DFT results

optB88-vdW//rev-vdW-DF2 gives the dissociation of adsorbed SiCH3 into adsorbed CH3 and Si on C-precovered Mo(110) (12.5 C atoms per nm²) (slab area 1.12 × 10⁻¹⁴ cm² per cell) (remark: the same calculation in rev-vdW-DF2 missed its lab check on clean surfaces' barriers; the surface itself rearranges; the layer rearranges into a lower form than its reference; an adsorbed state may be short-lived; the layer has a lower arrangement that the search missed; the barrier may be too high, as the path starts above the reactants' lowest state; counts from the reactant's rearranged layer; the top may be too high, as its layer is in a higher form than the reactant's; may include a further rebuilding of the surface; the barrier may be too low, as DFT didn't follow the whole path) a reverse activation barrier from the separately adsorbed products of 2.36 eV.

RPBE at r2SCAN's lattice predicts that a complex of a missing Ga atom and H at an interstitial site (v_{Ga}–H_{i}) in β-Ga2O3 (charge -1, at a 4-fold site of Ga, Cs symmetry, local vibrational mode: the highest of 2, mainly a stretch of O-H) has a harmonic wavenumber of 3488 cm-1.

transition-state theory on rev-vdW-DF2//r2SCAN+rVV10 gives the reaction Ru(PhEt)(Et-chd) → Ru(PhEt)* + Et-chd* (Ru(PhEt)(Et-chd) = (1-ethyl-1,4-cyclohexadiene)(ethylbenzene)ruthenium) at a full inhibitor layer of acetylacetone (enol) (bound by Hacac → C5H7O2* + ½ H2; 2.5 per nm²), less one molecule per cell, on bare Ru(0001) (1.57 nm² cell, gas at 10 Pa) (remark: not checked against measurements; a spectator ligand has slipped on or left its metal; from a constrained structure, not a true saddle; the inhibitors move aside, over an unknown barrier; with estimated vibrations) a log10 of the net rate per site in s⁻¹, ignoring competing reactions (150 °C) of -20.3, a log10 of the net rate per site in s⁻¹, ignoring competing reactions (250 °C) of -16.5 and a log10 of the net rate per site in s⁻¹, ignoring competing reactions (350 °C) of -13.8.

harmonic transition-state theory on RPBE//rev-vdW-DF2 predicts that dissociation of adsorbed CH3I into CH3* and I* on Si-terminated NbSi2(10-12) has a log10 of the forward rate constant in s⁻¹ (200 °C) of 3.7, a log10 of the forward rate constant in s⁻¹ (300 °C) of 5.3, a log10 of the forward rate constant in s⁻¹ (400 °C) of 6.4, a log10 of the backward rate constant in s⁻¹ (300 °C, per site at unit coverages) of -7.3 and a log10 of the reaction probability per collision from the gas (300 °C) of -9.8.

RPBE predicts that the Σ17 (223)[1-10] symmetric tilt GB of CsCl-type RuAl (remark: not checked against measurements) has a work of separation of 3.58 J/m².

rev-vdW-DF2 gives an individual chlorine atom on a bare (0001)-oriented alpha-Al2O3 substrate (remark: the same calculation in r2SCAN+rVV10 missed its lab check on barriers) a hopping diffusion barrier in the easiest direction of 1.118 eV.

scalar-relativistic MP2 gives an isolated He⁰–Ar⁰ atom pair (lowest-lying state found, unrestricted orbitals) (remark: unlike r2SCAN's) a net number of unpaired spins (0.125 Å apart) of 2.

HSE06-D3(BJ)//r2SCAN+rVV10 gives the etch step (*Ge)(*GeH)(*Si)SiF + HF(g) → (*GeH)(*Si)SiF2 + *GeH (HF breaking the Si-Ge back bond) on Si0.5Ge0.5(100)-(2×1), with one H on each dimer atom (at the Si that starts bonded to F at 1.61, Si at 2.36, Ge at 2.39 and Ge at 2.46 Å, whose 2.39 Å bond breaks, 1.22 nm² cell) (remark: r2SCAN+rVV10 missed its lab check on barriers; one random arrangement of the alloy) an activation barrier (from the adsorbed state) of 1.62 eV, a transition-state energy (relative to the separated reactants) of 1.28 eV and a reverse barrier of 1.78 eV.